Calculated properties

the gas-phase dissociation TaF5(OH2) → TaF4(OH2) + F / ωB97M-V//ωB97X-D3(BJ) (remark: not checked against measurements) / ΔE_diss(0 K) 6.22 eV
silanol-terminated SiO₂ (α-cristobalite, (101) face) with 4.9 single ≡Si–OH sites per nm², C atom (in C6H17HfN2Se; bonded to 3 H and C; one of 2 alike) of the adsorbed product of the step O-Hf(NEtMe)3* + H2Se → O-Hf(NEtMe)2(SeH)* + HNEtMe (earlier: Hf(NEtMe)4 binds at O-H and loses NEtMe as HNEtMe), coverage 0.61 per nm² / r2SCAN+rVV10 (remark: the product may have lower forms) / bond length d(C-H) 1.09 angstrom / bond length d(C-C) 1.53 angstrom / height relative to the topmost heavy atom of the surface before adsorption 1.7 angstrom